Compound  Space group  System  Functional  Remark  Result
monoclinic ordered AlSCl$_{0.5}$Br$_{0.5}$  Cm  N-for-S substitution (site 2 of 2), 1 in 12  DD-r2SCANH  -  computed occupied-unoccupied gap 3.082 eV; total magnetization of the cell 1 μB; largest local spin magnetic moment μ$_{spin}$ 0.579 μB
monoclinic In$_5$GaN$_6$  Cm  -  optB88-vdW  -  computed occupied-unoccupied gap 0.036 eV
PbFe2HfO6  Amm2  -  PBEsol  not the ground state  computed occupied-unoccupied gap 0.163 eV; computed widest DOS gap near the Fermi level E$_F$ 0.277 eV
rock-salt tin(II) selenide  -  W-for-Sn substitution, 1 in 16  MS1  doubtful: the moment doesn't fit the electron count, so bands are partly filled on this k-mesh  computed occupied-unoccupied gap 0.000 eV